Computed values

We ran PBEsol+SOC on Si6WZr2 in C222, orthorhombic (remark: doubtful: it includes the strain energy of another functional's geometry) and found that its formation energy is -0.56 eV atom⁻¹.
When CuS2Y in P3m1, trigonal is calculated with SCAN (remark: doubtful: it includes the strain energy of another functional's geometry), the formation energy is -1.61 eV atom⁻¹.
When In2Al3P5 in R-3m is calculated with MACE-MPA-0 (machine-learned potential), the formation energy is -0.20 eV atom⁻¹.
We ran DFT-r2SCAN on BCo2SiY in I4mm, tetragonal and found that its formation energy is -0.59 eV atom⁻¹.
When ordered AlP0.25As0.75 in P3m1, trigonal is calculated with DFT-HSE06 (remark: doubtful: it includes the strain energy of another functional's geometry), the formation energy is -0.65 eV atom⁻¹.
We ran MACE-MPA-0 (machine-learned potential) on CsRb3C4N4 in Fmm2 and found that its formation energy is -0.30 eV atom⁻¹.
Experiment gives B2V (P6/mmm) a formation enthalpy of -203.9 kJ/mol (hexagonal). We ran DFT-r2SCAN on AlB2-type B2V and found that its formation energy is -0.77 eV atom⁻¹.
When CdMnSe2 in Pmm2 is calculated with DFT-PBEsol (remark: not the ground state), the formation energy is -0.38 eV atom⁻¹.
When Al4BSb5 in R3m is calculated with r2SCAN+SOC (remark: doubtful: it includes the strain energy of another functional's geometry), the formation energy is -0.03 eV atom⁻¹.
We ran vdW-DF2 on MgCdZn2O4 in Cmmm and found that its formation energy is -1.88 eV atom⁻¹.
When AuIn2Pd3 in Amm2, orthorhombic is calculated with N12, the formation energy is -0.48 eV atom⁻¹.
When NaZrS2 in R-3m is calculated with DFT-HSE06, the formation energy is -1.65 eV atom⁻¹.